Simulation summary

MnV$_{2}$S$_{6}$ (space group C2/m) was studied in PET-OMat-S (machine-learned potential) (remark: doubtful: it includes the strain energy of another functional's geometry), where its formation energy equals -0.74 eV/atom. Within HISS, a neutral Ge vacancy in La5SnGe2 (space group Fmmm) (32-atom cell) is found to have a DOS within ~0.4 eV of E$_{F}$ of 0.915 states/eV per atom. GaAl$_{6}$P$_{6}$Sb (space group Cm) was studied in r2SCAN, where its lattice parameter along the a axis equals 6.811 Å, its length of lattice vector b equals 3.932 Å and its unit-cell parameter c equals 22.69 Å. Within r2SCAN, a W-for-Hf substitution (W$_{\mathrm{Hf}}$) in ordered Hf$_{0.5}$Zr$_{0.5}$N (space group P$\bar{6}$m2) (on 1 of 9 sublattice sites) is found to have a DOS within ~0.4 eV of E$_{F}$ of 0.271 states/eV per atom. Within HSEsol, the IrRhCo$_{2}$ (1 0 0) surface (space group I$\bar{4}$m2) (3.6 Å thick film) is found to have a net magnetic moment μ of 1.63 μ_B/atom. Sc$_{4}$RuCo (space group I422) was studied in N12 (remark: doubtful: it includes the strain energy of another functional's geometry), where its formation energy equals -0.31 eV/atom. A two-dimensional (2D) nanosheet of SbSeCl (space group R$\bar{3}$m) (layer count 1) was studied in LDA, where its computed band gap equals 1.16 eV. Within LDA, CaNbB$_{4}$ (space group P6/mmm) is found to have a DOS within ~0.2 eV of E$_{F}$ of 0.316 states/eV per atom.